We ran LDA on BaO in the rock-salt structure with Mg occupying 1 of the 16 Ba sites in the cell (cell relaxed at zero pressure) (remark: not checked against measurements) and found that its energy relative to 0.937 rock-salt BaO + 0.063 rock-salt MgO is 96.4 meV per formula unit.